Calculated properties

| formula | space group | theory | volume [Å³/atom] |
|---|---|---|---|
| ordered MoS$_{1.5}$Se$_{0.5}$ | Pm | PET-OMat-S+D3(BJ) (machine-learned potential) | 18 |